DFT results

We ran binary-encounter-Bethe (BEB) theory on Hartree-Fock orbitals with an ωB97M-V threshold on gaseous GaEtCl (name: chloro(ethyl)gallium) (remark: not checked against measurements) and found that its total electron-impact ionization cross section at 50 eV is 11.3 Å², its total electron-impact ionization cross section at 70 eV is 11.9 Å², its total electron-impact ionization cross section at 100 eV is 11.5 Å², its total electron-impact ionization cross section at 200 eV is 9.06 Å², its total electron-impact ionization cross section at 500 eV is 5.42 Å² and its total electron-impact ionization cross section at 1000 eV is 3.35 Å².

We ran rev-vdW-DF2//r2SCAN+rVV10 on the reaction H* + H* → H2(g) (recombinative desorption) at the two atoms of one dimer (Si-H and Si-H) on otherwise clean Si(001)-2×1, with one Ge atom in the nearest like top site that isn't bonded to the site (2.36 nm² cell) (remark: r2SCAN+rVV10 missed its lab check on barriers) and found that its activation barrier is 2.31 eV and its reverse barrier (from the adsorbed products) is 0.58 eV.

When the reaction La(hfac)* + F* + Hhfac(g) → La(hfac)2* + HF(g) at a top La atom (originally bonded to 9 F) on LaF₃ (0001) (lateral cell area of 1.33 nm²) is calculated with RPBE//r2SCAN+rVV10 (remark: not checked against measurements; a state may be metastable), the reaction energy of the ligand's uptake is 1.71 eV.

When the gas-phase reaction P(OiPr)3 → P(OH)(OiPr)2 + propene is calculated with ωB97M-V//PBE0-D3(BJ) (remark: not checked against measurements), the reaction enthalpy at 298 K is 68.4 kJ/mol, the Gibbs energy of reaction at 298 K and 1 bar is 11 kJ/mol, the Gibbs energy of reaction at 500 K and 1 bar is -29 kJ/mol and the Gibbs energy of reaction at 700 K and 1 bar is -70 kJ/mol.

We ran RPBE//rev-vdW-DF2 on the reaction Ir(MeCp)(cod)* → Ir(cyclo[C(CH2)CHCHCHCH])(cod)* + H* on Ir(111) precovered with 0.6 (MeCp) per nm² (1.61 nm² cell, cod: 1,5-cyclooctadiene) (remark: any barrier to entering the layer is left out) and found that its energy of the transition state relative to the gas-phase reactant is 1.34 eV.

We ran r2SCAN+rVV10//rev-vdW-DF2 on Ti(N(CH3)2)4 adsorbed on Al-terminated γ-TiAl(110) (remark: the same calculation in rev-vdW-DF2 missed its lab check on binding energies; the slab's lower magnetic state isn't used) and found that its harmonic free energy of adsorption at 10 Pa (200 °C) is 0.11 eV, its harmonic free energy of adsorption at 10 Pa (300 °C) is 0.48 eV and its harmonic free energy of adsorption at 10 Pa (400 °C) is 0.85 eV.

We ran PBE0-D3(BJ)//ωB97X-D3(BJ) on NCl⁻ formation by electron attachment to gas-phase NClBr with loss of a neutral bromine atom (remark: not checked against measurements) and found that its thermochemical threshold energy at 0 K is 0.91 eV.

We ran HSE06 on r2SCAN geometries on a Zn atom (bonded to 4 O at 1.93 to 2.10 Å) in amorphous In-Zn-O with In:Zn = 1:1 (pristine, quenched model 1) (remark: such values missed their lab check; a learned potential made the glass) and found that its quadrupole coupling C_Q of ⁶⁷Zn is 25.4 MHz.

We ran optB88-vdW//rev-vdW-DF2 on surface decomposition of RuH(PF₃)₄* to Ru(PF₃)₄* + H* on the Al termination of RuAl(100) (remark: this method puts whole depositions too far uphill) and found that its reaction energy (each species adsorbed separately) is -0.64 eV.

When monoclinic (P21/c) Hf0.5Zr0.5O2 with S on 6.25% of the anion sites (fully relaxed, single Hf₁₆Zr₁₆O₆₀S₄ SQS) is calculated with PBEsol (remark: not checked against measurements), the mean optical permittivity is 5.69.

We ran r2SCAN-D4//ωB97X-D3(BJ) on the gas-phase dissociative electron attachment e⁻ + c-C4HF7 → C4HF6⁻ (SMILES F[C]1C(F)C(F)(F)C1(F)F) + F (parent molecule: heptafluorocyclobutane) (remark: not checked against measurements) and found that its thermochemical threshold energy at 0 K is 2.16 eV.

When the reaction Si-O + NH3 → Si-NH2 + H-O of one molecule with one Si-O bond in BPSG with an atomic ratio B:P:Si = 3:2:14 (modeled as Si₂₈B₆P₄O₇₅) (local geometry of one 1.66 Å bond selected for an energetically low transition state: target Si linked to 4 O, outgoing O to 1 P and 1 Si at 123° relative to the reacting bond) is calculated with transition-state theory on r2SCAN+rVV10 (remark: not checked against measurements; the glass is a bond-switching model; other bonds change too; includes a lasting rearrangement of the glass; no tunnelling or back reaction), the log10 of the rate per bond in s⁻¹ (in equilibrium with the gas at 1 bar, 400 °C) is 3.4 and the log10 of the rate per bond in s⁻¹ (in equilibrium with the gas at 1 bar, 900 °C) is 4.4.

We ran PBEsol with a finer k-mesh on r2SCAN+rVV10 geometries on a shorted capacitor of polar (Pca21) ZrO2 (001) between Ni-ended NiSi2(001) electrodes (8 cation planes thick, fluorite-type NiSi2 strained to fit the film, abrupt single-domain model, polarization counted from cubic fluorite) (remark: the same calculation in HSE06 missed its lab check; the electrode is strained by up to 5.8%) and found that its electron barrier (interface that the polarization points away from) is 2.05 eV, its electron barrier (interface that the polarization points toward) is 2.16 eV, its hole barrier (interface that the polarization points away from) is 1.77 eV and its hole barrier (interface that the polarization points toward) is 1.66 eV.

When gaseous IrF2Cl (name: chlorodifluoroiridium) is calculated with PBE0-D3(BJ)//ωB97X-D3(BJ) (remark: not checked against measurements; a ground state's spin is unsure), the adiabatic ionization energy is 10.30 eV, the adiabatic electron affinity is 2.98 eV and the anion vertical detachment energy is 3.27 eV.

When the Σ51 (1 1 10)[1-10] symmetric tilt grain boundary in bcc W is calculated with PBEsol + Landauer transport (remark: the same calculation in r2SCAN missed its lab check), the specific resistance is 0.901 fΩ m², the mean electron reflection probability is 46.5 % and the Landauer conductance per area is 0.5160 ×10¹⁵ S/m².

We ran PW6B95-D3(BJ)//ωB97X-D3(BJ) on the gas-phase ligand-exchange reaction Co(CH₂CHCH₂)(CO)₃ + BH₃ → CoH(CO)₃ + BH₂CH₂CHCH₂ (remark: not checked against measurements) and found that its transition-state enthalpy at 298 K (relative to the separated reactants, singlet path, step 1 of 2) is 38.9 kJ/mol.